## model ruthenium native oxide, disordered RuO2 on Ru(0001), OH density 3.8 per nm², reaction [C4H11O3P]* + Ru(tmm)(CO)3 → [C4H11O3P]Ru(tmm)(CO)2* + CO (Ru(tmm)(CO)3 = tricarbonyl(trimethylenemethane)ruthenium) at a full inhibitor layer of butylphosphonic acid (bound by BuPO3H2 + OH* → PC4H10O3* + H2O; 3.8 per nm²), less one molecule per cell,, 1.57 nm² cell
rev-vdW-DF2//r2SCAN+rVV10 results
remark: not checked against measurements; an unconfirmed saddle; its electronic state is in doubt; one patch of a glass that a learned potential made; the reference layer relaxed to a lower form
ΔE_TS (vs. separated reactants): 1.39 eV
transition-state energy relative to the adsorbed state: 1.89 eV

## amorphous HfO2 with 6.7 OH per nm², reaction O-H* + HfCp(OMe)3 → O-Hf(C5H5)(OMe)2* + MeOH (HfCp(OMe)3 = (cyclopentadienyl)trimethoxohafnium) at a full inhibitor layer of aniline (bound by aniline + OH* → C6H6N* + H2O; 4.2 per nm²), 1.19 nm² cell
optB88-vdW//r2SCAN+rVV10 results
remark: not checked against measurements; a surface atom is drawn up, over an unknown barrier; one patch of a glass that a learned potential made
ΔE, separated reactants → adsorbed products: 0.47 eV
reaction energy between isolated reactants and isolated products: 1.06 eV

## amorphous TiO2 at 4.1 OH·nm⁻² bearing the O-Ru(EtCp)* species left when Ru(EtCp)(NC4H4) reacts with O-H* and loses its pyrrolyl ligand as pyrrole, reaction Ru(EtCp)* + H2 → RuH* + EtCpH, 1.46 nm² cell, gas at 10 Pa
transition-state theory on HSE06-D3(BJ)//r2SCAN+rVV10 results
remark: not checked against measurements; from a constrained structure, not a true saddle; one patch of a glass that a learned potential made; with estimated vibrations
log10(r_net / s⁻¹) per site at 150 °C, competing reactions neglected: -18.9
log10(r_net / s⁻¹) per site at 250 °C, competing reactions neglected: -13.7
log10(r_net / s⁻¹) per site at 350 °C, competing reactions neglected: -10.3
log10(r_net / s⁻¹) per site at 450 °C, competing reactions neglected: -7.8

## bare TiN(100) slab, reaction RuO4 → RuO4* (between the inhibitors) at a full inhibitor layer of 1-hexyne (bound by BuCCH → C6H9* + ½ H2; 5.6 per nm²), 1.78 nm² cell
r2SCAN+rVV10 results
remark: not checked against measurements; the inhibitors move aside, over an unknown barrier; the top may be a constrained point on the way into the layer
ΔE_TS (vs. separated reactants): -0.69 eV

## pristine Pt(111), reaction [C2H3O2]* + HfCl4 → Cl* + [C2H3O2]HfCl3* at a full inhibitor layer of acetic acid (bound by AcOH → C2H3O2* + ½ H2; 7.2 per nm²), 1.67 nm² cell, gas at 10 Pa
transition-state theory on r2SCAN+rVV10 results
remark: not checked against measurements; an inhibitor lifts off the surface, over an unknown barrier; an unconfirmed saddle; includes a rearrangement of the surface; with estimated vibrations
log k_b (base 10, backward reaction, s⁻¹) at 250 °C: 2.2

## bare cubic-phase TaN(100) with a distortion, reaction HfCp(OMe)3 → C8H13HfO3* + H* (by C-H scission, on the surface's metal atoms; HfCp(OMe)3 = (cyclopentadienyl)trimethoxohafnium), 1.54 nm² cell
r2SCAN+rVV10 results
remark: this method missed its lab check on barriers; a structure isn't fully relaxed; the ideal slab's distortion is peculiar to this cell
transition-state energy relative to the adsorbed state: 1.32 eV
ΔE_TS (vs. separated reactants): -3.26 eV

## pristine Ru(0001), tricarbonyl(trimethylenemethane)ruthenium adsorbed on a full inhibitor layer of FC6H4NH2 (bound by FC6H4NH2 → C6H5NF* + ½ H2; 2.5 per nm²), 1.57 nm² cell
optB88-vdW//r2SCAN+rVV10 results
remark: not checked against measurements
adsorption energy for molecular (undissociated) adsorption, negative if favourable: -0.79 eV

## OH-terminated a-MoO3 (4.1 OH/nm²) as a model for molybdenum native oxide, reaction MoCl5 → MoCl4* + Cl* at a full inhibitor layer of butylphosphonic acid (bound by BuPO3H2 + OH* → PC4H10O3* + H2O; 3.4 per nm²), 1.46 nm² cell, gas at 10 Pa
transition-state theory on HSE06-D3(BJ)//r2SCAN+rVV10 results
remark: not checked against measurements; a lower path may exist; a product has no bond to the surface, and might desorb; a structure isn't fully relaxed; a surface atom is drawn up, over an unknown barrier; from a constrained structure, not a true saddle; its electronic state is in doubt; may be too low, as electrons probably enter the slab's coarsely sampled conduction band; one patch of a glass that a learned potential made; the product can fall back, so it assumes a further step that takes 1 s; with estimated vibrations
log10(r_net / s⁻¹) per site at 250 °C, competing reactions neglected: -1.8
log10(r_net / s⁻¹) per site at 400 °C, competing reactions neglected: -4.4
log10(r_net / s⁻¹) per site at 550 °C, competing reactions neglected: -6.1

## clean WC(0001) (W-terminated), reaction MoO2Cl2 → MoO2Cl* + Cl* at a full inhibitor layer of aniline (bound by aniline → C6H6N* + ½ H2; 3.4 per nm²), less one molecule per cell,, 0.88 nm² cell, gas at 10 Pa
transition-state theory on rev-vdW-DF2//r2SCAN+rVV10 results
remark: not checked against measurements; an upper limit; the layer has a lower form; with estimated vibrations
log10(r_net / s⁻¹) per site at 250 °C, competing reactions neglected: 4.2
log10(r_net / s⁻¹) per site at 400 °C, competing reactions neglected: 4.2
log10(r_net / s⁻¹) per site at 550 °C, competing reactions neglected: 4.1

## non-crystalline Al2O3 with 7.2 OH nm⁻², on which O-H* + MoO2Br2 → O-MoO2Br* + HBr has taken place, reaction MoO2Br* + H2 → MoHO2* + HBr, 1.11 nm² cell
HSE06-D3(BJ)//r2SCAN+rVV10 results
remark: not checked against measurements; one patch of a glass that a learned potential made; the slab has a lower form
transition-state energy relative to the adsorbed state: 1.66 eV
ΔE_TS (vs. separated reactants): 1.53 eV
ΔE, separated reactants → adsorbed products: 0.95 eV
reaction energy between isolated reactants and isolated products: 1.35 eV
desorption energy of the gaseous by-product: 0.40 eV

## pristine Mo(110), reaction MoF6 → MoF4* + F* + F* at a full inhibitor layer of butanethiol (bound by BuSH → C4H9S* + ½ H2; 5.9 per nm²), 1.54 nm² cell
r2SCAN+rVV10 results
remark: the inhibitors move aside, over an unknown barrier
Bader charge on the reacting F atom in the transition state: -0.69 e

## methylated amorphous SiO2 with 2.8 Si-CH3/nm² and 1.4 OH/nm² (model of SiOCH), reaction O-H* + Al(iBu)3 → O-Al(iBu)2* + isobutane (Al(iBu)3 = triisobutylaluminium) at a full inhibitor layer of (dimethylamino)trimethylsilane (bound by SiMe3(NMe2) + H* → SiC3H9* + C2H7N; 0.7 per nm²), 1.45 nm² cell
rev-vdW-DF2//r2SCAN+rVV10 results
remark: not checked against measurements; one patch of a glass that a learned potential made; the slab may have a lower form
ΔE_TS (vs. separated reactants): 0.72 eV
transition-state energy relative to the adsorbed state: 1.52 eV
ΔE‡ shift of the TS level by the inhibitor (inhibited − uninhibited, best site on each): 1.61 eV
ΔE, separated reactants → adsorbed products: -1.66 eV
reaction energy between isolated reactants and isolated products: -1.33 eV

## bare Co(0001), reaction C2H3O2* + H2O → AcOH + OH* at a full inhibitor layer of acetic acid (bound by AcOH → C2H3O2* + ½ H2; 6.8 per nm²), 1.47 nm² cell
RPBE//r2SCAN+rVV10 results
remark: r2SCAN+rVV10 missed its lab check on layers' densities and losses; from a constrained structure, not a true saddle
transition-state energy relative to the adsorbed state: 0.46 eV
ΔE_TS (vs. separated reactants): 0.68 eV

## pristine Cu(111), reaction TiI4 → TiI3* + I* at a full inhibitor layer of butanethiol (bound by BuSH → C4H9S* + ½ H2; 6.1 per nm²), 1.48 nm² cell, gas at 10 Pa
transition-state theory on r2SCAN+rVV10 results
remark: not checked against measurements; a surface atom is drawn up, over an unknown barrier; from a constrained structure, not a true saddle; its electronic state is in doubt; the final products' energy is unknown; with estimated vibrations
log10(r_net / s⁻¹) per site at 250 °C, competing reactions neglected: -21.7
log10(r_net / s⁻¹) per site at 400 °C, competing reactions neglected: -17.0
log10(r_net / s⁻¹) per site at 550 °C, competing reactions neglected: -14.0

## Si(100)-(2×1), with one OH and one H on each dimer, and every OH on the same side of the row, reaction O-[C3H9Si]* + HfCl4 → O-HfCl3* + [C3H9Si]Cl at a full inhibitor layer of (dimethylamino)trimethylsilane (bound by SiMe3(NMe2) + H* → SiC3H9* + C2H7N; 3.4 per nm²), less one molecule per cell,, 1.18 nm² cell
HSE06-D3(BJ)//r2SCAN+rVV10 results
remark: not checked against measurements
ΔE_TS (vs. separated reactants): 1.04 eV
transition-state energy relative to the adsorbed state: 2.18 eV
ΔE, separated reactants → adsorbed products: -1.05 eV
reaction energy between isolated reactants and isolated products: -0.63 eV

## bare Cu(111) relative to amorphous HfO2 carrying F at 6.7 nm⁻², initial uptake of tetrakis(ethylmethylamido)hafnium with no inhibitor, precursor at 10 Pa
transition-state theory on optB88-vdW//r2SCAN+rVV10 (no better than guessing on published processes) results
remark: r2SCAN+rVV10 missed its lab check on sticking probabilities; first steps on ideal surfaces, not a film's selectivity; one patch of a glass that a learned potential made; the slab has a lower form; this approach missed its lab check on selectivity; uptake on Cu(111) may be too high; uptake on fluorinated HfO2 may be too high
common logarithm of the uptake-rate ratio Cu(111)/fluorinated HfO2 at 150 °C: 0.0
common logarithm of the uptake-rate ratio Cu(111)/fluorinated HfO2 at 250 °C: 0.0

## wurtzite-structure (B4) CoO(0001) with 5.7 bridging OH per nm², standing in for the native oxide of cobalt, reaction MoCl5 → MoCl4* + Cl* at a full inhibitor layer of butylphosphonic acid (bound by BuPO3H2 → PC4H10O3* + H*; 2.8 per nm²), 1.40 nm² cell, gas at 10 Pa
transition-state theory on optB88-vdW//r2SCAN+rVV10 results
remark: not checked against measurements; a product has no bond to the surface, and might desorb; from a constrained structure, not a true saddle; other bonds change too; the product can fall back, so it assumes a further step that takes 1 s; this method nearly closes the oxide's gap; with estimated vibrations
log10(r_net / s⁻¹) per site at 250 °C, competing reactions neglected: 0.5
log10(r_net / s⁻¹) per site at 400 °C, competing reactions neglected: 0.7
log10(r_net / s⁻¹) per site at 550 °C, competing reactions neglected: -0.8

## amorphous Ta2O5 with 4.7 OH per nm², reaction O-H* + Ru(cymene)(chd) → O-Ru(cymene)(chd·H)* (Ru(cymene)(chd) = (1,3-cyclohexadiene)(p-cymene)ruthenium), 1.27 nm² cell
r2SCAN+rVV10 results
remark: one patch of a glass that a learned potential made; other bonds change too; the slab has a lower form
final-state (FS) bond length of the new H–C bond: 1.09 angstrom
final-state (FS) bond length of the new Ru–O bond: 2.08 angstrom

## amorphous WO3 with 4.1 OH per nm² (a model of tungsten's native oxide), carrying the product of O-H* + Ru(EtCp)(NC4H4) → O-Ru(EtCp)* + pyrrole, reaction Ru(EtCp)* + H2 → RuH* + EtCpH, 1.46 nm² cell, gas at 10 Pa
transition-state theory on r2SCAN+rVV10 results
remark: not checked against measurements; a lower path may exist; a structure isn't fully relaxed; includes a rearrangement of the surface; one patch of a glass that a learned potential made; the product can fall back, so it assumes a further step that takes 1 s; the reference surface relaxed to a lower form; with estimated vibrations
log10(r_net / s⁻¹) per site at 150 °C, competing reactions neglected: -15.8
log10(r_net / s⁻¹) per site at 250 °C, competing reactions neglected: -14.9
log10(r_net / s⁻¹) per site at 350 °C, competing reactions neglected: -14.4
log10(r_net / s⁻¹) per site at 450 °C, competing reactions neglected: -14.0

## pristine W(110), reaction ZrCl4 → ZrCl3* + Cl* at a full inhibitor layer of butanethiol (bound by BuSH → C4H9S* + ½ H2; 6.1 per nm²), 1.48 nm² cell, gas at 10 Pa
transition-state theory on optB88-vdW//r2SCAN+rVV10 results
remark: not checked against measurements; from a constrained structure, not a true saddle; the final products' energy is unknown; the top may be a constrained point on the way into the layer; with estimated vibrations
log10(r_net / s⁻¹) per site at 150 °C, competing reactions neglected: -44.3
log10(r_net / s⁻¹) per site at 250 °C, competing reactions neglected: -35.9
log10(r_net / s⁻¹) per site at 350 °C, competing reactions neglected: -30.2

## pristine tetragonal W2N(001) adopting the β-Mo2N structure, HfCl4 adsorbed, 1.46 nm² cell, gas at 10 Pa
transition-state theory on rev-vdW-DF2//r2SCAN+rVV10 results
remark: not checked against measurements; its electronic state is in doubt; the slab has a lower form
log10 of the equilibrium fractional coverage by the intact molecule at 250 °C, ignoring reactions: 0.0

## amorphous Si2N2O surface model with NH2, OH and NH groups at respective areal densities of 1.7, 3.4 and 3.4 nm⁻², bis(ethylcyclopentadienyl)ruthenium adsorbed on a full inhibitor layer of (dimethylamino)trimethylsilane (bound by SiMe3(NMe2) + H* → SiC3H9* + C2H7N; 2.5 per nm²), less one molecule per cell,, 1.18 nm² cell, gas at 10 Pa
transition-state theory on optB88-vdW//r2SCAN+rVV10 results
remark: not checked against measurements; one patch of a glass that a learned potential made; the slab has a lower form; with estimated vibrations
log10 of the equilibrium fractional coverage by the intact molecule at 250 °C, ignoring reactions: -5.8

## Cu2O(100) with 5.6 bridging OH per nm² (a model of copper's native oxide), carrying the product of O-H* + CoCp2 → O-Co(C5H5)* + CpH, reaction Co(C5H5)* + H2 → CoH* + CpH, 1.43 nm² cell
r2SCAN+rVV10 results
remark: not checked against measurements; a bond of the adsorbed molecule is much longer than in the gas; a spin crossing wasn't calculated; the precursor's own reaction is doubtful
transition-state energy relative to the adsorbed state: 0.61 eV

## pristine Rh(111), reaction [C6H6N]* + Ru(tmm)(CO)3 → [C6H6N]Ru(tmm)(CO)2* + CO (Ru(tmm)(CO)3 = tricarbonyl(trimethylenemethane)ruthenium) at a full inhibitor layer of aniline (bound by aniline → C6H6N* + ½ H2; 3.0 per nm²), 0.99 nm² cell
optB88-vdW//r2SCAN+rVV10 results
remark: not checked against measurements; its electronic state is in doubt; r2SCAN+rVV10's magnetism here may be an artefact
ΔE, separated reactants → adsorbed products: -0.02 eV
reaction energy between isolated reactants and isolated products: 0.39 eV

## hydroxylated monoclinic ZrO2(-111), with 4.5 bridging OH per nm², carrying the product of O-H* + MoO2Br2 → O-MoO2Br* + HBr, reaction MoO2Br* + H2 → MoHOBr(OH)*, 1.33 nm² cell
r2SCAN+rVV10 results
remark: not checked against measurements
transition-state energy relative to the adsorbed state: 1.73 eV
ΔE_TS (vs. separated reactants): 1.55 eV
ΔE, separated reactants → adsorbed products: 0.37 eV

## germanium (100) surface, 2×1 dimer reconstruction, with one hydrogen atom on each dimer atom, reaction Ge-H* + SiHCl3 → Ge-SiHCl2* + HCl, 1.28 nm² cell
r2SCAN+rVV10 results
final-state (FS) bond length of the new Si–Ge bond: 2.37 angstrom